Computed values

Crystal	Symmetry	Case	Functional	Remark	Result
RhPSe	P2$_1$3, no. 198	-	HSE03	-	median of the optical transition energies 3.761 eV
Co4PtNi2	R3m	-	LDA	doubtful: it includes the strain energy of another functional's geometry	E$_f$ 0.10 eV/atom
Sn$_2$HfSiO$_6$	R3, no. 146	isolated sheet, thickness of 3 layers	rMS-RPBEl	doubtful	ionization energy 4.51 eV
AgCu2I4	I-4	Br substituting for I, 1 in 20	HISS	-	near-Fermi-level density of states (DOS, window half-width ≈ 0.4 eV) 0.605 states/eV per atom
NiAu2Sn4	C2/m	(001) surface, 17.3 Å film	r2SCAN	-	surface energy per unit area 0.93 J/m2
Ca$_2$Pd$_3$AuGa$_4$	P$\bar{4}$m2, no. 115	neutral Au antisite on the Ca site, 30-atom supercell, referenced to the pure elements	r²SCAN+SOC	doubtful: it includes the strain energy of another functional's geometry	E$_f$ 2.64 eV
RuCoAl2	P4mm	-	LDA	-	near-Fermi-level density of states (DOS, window half-width ≈ 0.4 eV) 0.612 states/eV per atom
YZnSn	P6$_3$/mmc, no. 194	Sn-site In, 1/12 substitution	r²SCAN+SOC	doubtful: it includes the strain energy of another functional's geometry	substitution energy E$_{sub}$ 0.34 eV
Sr$_2$CuF$_8$	C2/m, no. 12	-	SevenNet-l3i5 (machine-learned potential)	-	E$_f$ -2.67 eV/atom
Zr$_6$CO$_2$	P$\bar{3}$1m, no. 162	-	PBEsol	-	lowest ω$_{opt}$(Γ) (< 0 if imaginary) 108.7 cm-1
HfTi$_2$Pt$_4$Sb$_4$	I$\bar{4}$2m, no. 121	Ti-site Ta, 1/8 substitution	HSE06	doubtful	computed widest band gap in the vicinity of the Fermi level 0.622 eV; computed E$_{gap}$ (HOMO-LUMO) 0.622 eV; total spin moment per cell 1 μ_B; max. atomic spin moment m$_s$ 0.885 μ_B
ordered Hf$_{0.5}$Ti$_{0.5}$RhSi	Pmn2$_1$, no. 31	-	TM	-	E$_f$ -1.10 eV/atom
La3YTe4O4	C2	-	PBEsol	-	atomic volume 22.2 Å3/atom
Sc$_4$Pt$_2$Ag	R$\bar{3}$m, no. 166	(0001) face, 14.8 Å slab	PBEsol	-	work function φ 2.75 eV
CaFeB	P4/nmm, no. 129	neutral native Ca interstitial, 24-atom supercell, referenced to the pure elements	SCAN+rVV10	doubtful: it includes the strain energy of another functional's geometry	E$_f$ 2.94 eV
TiTaNb$_3$	P$\bar{1}$, no. 2	neutral Ti vacancy, 30-atom supercell	HSE06	-	near-Fermi-level density of states (DOS, window half-width ≈ 0.4 eV) 1.086 states/eV per atom
Fe$_3$GeTe$_2$ (iron germanium telluride)	P6$_3$/mmc, no. 194	isolated sheet, thickness of 2 layers	rVV10	-	net spin moment 1.07 μB per atom
ZrWMoS6	Cm	sheet, 1 layer	r²SCAN+D3(BJ)	-	cleavage energy 0.43 J/m2
TiTaRu6	P4/mmm	neutral Ta-on-Ru antisite (next to 8 Ru and 4 Ti), 32-atom cell	r2SCAN	-	mean radial displacement of the defect's first coordination shell (positive outward) 0.070 Å; maximum change in position of a host atom 0.202 Å
YLu$_5$Al$_2$N$_2$	I4/mmm, no. 139	-	r2SCAN	-	computed band gap 0.00 eV
ordered Mg$_{0.4}$Zn$_{0.6}$Se$_{0.8}$Te$_{0.2}$	R3m, no. 160	-	SevenNet-l3i5 (machine-learned potential)	-	elastic stiffness coefficient c$_{44}$ 14.81 GPa; Hill-averaged Poisson ratio 0.331; polycrystalline longitudinal sound velocity 4.014 km/s; transverse sound velocity v$_t$ of the polycrystalline aggregate 2.016 km/s; θ$_D$ from the mean sound velocity 226.6 K
NaPdPS$_4$	Fmmm, no. 69	neutral P antisite on the S site, 28-atom supercell	r2SCAN	-	mean radial displacement of the defect's first coordination shell (positive outward) 0.017 Å; maximum change in position of a host atom 0.165 Å
CaFeO3	Pnma	neutral O vacancy (4-fold site), 40-atom cell, from the pure elements	PBEsol	-	E$_f$ 2.20 eV
MgCd$_2$S$_2$Te	P3m1, no. 156	(11$\bar{2}$0) face, 8.5 Å slab	PBEsol	-	ionization energy 5.59 eV